Simulation summary

RPA on RPBE's orbitals, for r2SCAN's lowest face run on Al1 Rh2 Ti1 (I4/mmm) finished: RPA surface energy = 2.19 J m⁻²